Formula & Symmetry & Case & Theory & Remark & Result \\
\hline
F-covered Re(0001) (3.8 F atoms per nm² on the terrace) & - & etch step *ReF + *F → ReF2(g) (the Re is an adatom, and takes F from the terrace), lateral cell area of 1.05 nm² & r2SCAN+rVV10 & not checked against measurements; the open-shell product is less sure & overall barrier (largest rise from any state to a later one, desorption included) 5.49 eV \\
CuAl & C2/m & N substituting for Cu in an off-center position, Cu sublattice 4i, first neighbor Al, first-neighbor distance 2.38 Å, cell choice β = 125° & PBEsol + defect scattering theory & not checked against measurements & residual resistivity in the dilute limit (averaged over directions) 23.6 μΩ cm per at.% \\
penetration of atomic carbon into the silicon-terminated (110) surface of Mo₃Si & - & C coverage 1.5 atoms/nm², from the most stable surface site to the most stable subsurface site up to 2.15 Å deep & BEEF-vdW on rescaled rev-vdW-DF2 geometries & not checked against measurements & overall barrier (without zero-point energy) 0.66 eV \\
polar orthorhombic (Pca21) HfO2 with Ba on 3.12% of the cation sites and compensating vacancies on 1.56% of the O sites & - & (111) film at 0% biaxial strain, one quasi-random Hf31BaO63 cell, single domain, axis 1 the long one and 3 along the polarization as counted from fluorite & LDA & not checked against measurements & piezoelectric constant d33,f of a clamped film (along its normal) -1.92 pm/V \\